At the r2SCAN level, Ti6Ru7Be in R-3 shows a shear modulus of 107 GPa and a Young's modulus of 278 GPa.

According to r2SCAN, CrMgO$_{4}$ in R-3c, No. 167 has a shear modulus of 35 GPa and a Young's modulus of 93 GPa.

According to r2SCAN, CN$_{2}$Zr$_{3}$ in I4/mmm, No. 139 has a shear modulus of 176 GPa and a Young's modulus of 429 GPa.

According to r2SCAN, Ba$_{8}$O$_{48}$Ta$_{14}$TcW in C2, No. 5 has a shear modulus of 39 GPa and a Young's modulus of 102 GPa.

According to r2SCAN, Au$_{2}$Co$_{3}$Ta$_{4}$ in I4/mcm, No. 140 has a shear modulus of 62 GPa and a Young's modulus of 169 GPa.

At the r2SCAN+rVV10 level, As$_{2}$S$_{7}$ in Imm2, No. 44 shows a shear modulus of 11 GPa and a Young's modulus of 27 GPa.

According to r2SCAN+rVV10, CsCuHg$_{2}$Si$_{2}$Te$_{6}$ in P-1, No. 2 has a shear modulus of 7 GPa and a Young's modulus of 18 GPa.

At the r2SCAN level, LuO$_{9}$Ta$_{3}$ in Pmc2$_{1}$, No. 26 shows a shear modulus of 81 GPa and a Young's modulus of 201 GPa.

According to r2SCAN+rVV10, Ge$_{31}$TcTe$_{32}$ in R3m, No. 160 has a shear modulus of 29 GPa and a Young's modulus of 69 GPa.

According to r2SCAN+rVV10, TaRuSb in F-43m has a shear modulus of 79 GPa and a Young's modulus of 209 GPa.

At the r2SCAN level, BaSe$_{2}$Sr$_{3}$Te$_{2}$ in R-3m, No. 166 shows a shear modulus of 24 GPa and a Young's modulus of 59 GPa.

According to r2SCAN+U, O$_{4}$WY in Cmmm, No. 65 has a shear modulus of 82 GPa and a Young's modulus of 216 GPa.

According to r2SCAN, CuNa$_{2}$PtSn$_{2}$ in P2$_{1}$/c, No. 14 has a shear modulus of 21 GPa and a Young's modulus of 57 GPa.

At the r2SCAN level, MoTeTi in I4/mmm, No. 139 shows a shear modulus of 38 GPa and a Young's modulus of 102 GPa.

At the r2SCAN+rVV10 level, Ag3Sn2Si3P6 in I-43m shows a shear modulus of 40 GPa and a Young's modulus of 103 GPa.

At the r2SCAN level, KPb7Mo8O32 in P-4 shows a shear modulus of 26 GPa and a Young's modulus of 69 GPa.

According to r2SCAN+rVV10, In$_{25}$Se$_{24}$ in C2/m, No. 12 has a shear modulus of 12 GPa and a Young's modulus of 30 GPa.

According to r2SCAN+rVV10, BaHgSe$_{2}$ in Pca2$_{1}$, No. 29 has a shear modulus of 14 GPa and a Young's modulus of 34 GPa.

According to r2SCAN, As$_{2}$CaO$_{6}$ in P-31m, No. 162 has a shear modulus of 73 GPa and a Young's modulus of 185 GPa.

At the r2SCAN+rVV10 level, CdGe11Se12 in Pmc21 shows a shear modulus of 16 GPa and a Young's modulus of 40 GPa.

At the r2SCAN level, MoW in Cmmm, No. 65 shows a shear modulus of 144 GPa and a Young's modulus of 372 GPa.

At the r2SCAN level, PtPb in P63/mmc shows a shear modulus of 34 GPa and a Young's modulus of 92 GPa.

According to r2SCAN+rVV10, F$_{2}$Mg$_{3}$N$_{2}$Zn in Imm2, No. 44 has a shear modulus of 71 GPa and a Young's modulus of 178 GPa.

According to r2SCAN, BBe$_{3}$N$_{3}$ in P6$_{3}$/mmc, No. 194 has a shear modulus of 59 GPa and a Young's modulus of 161 GPa.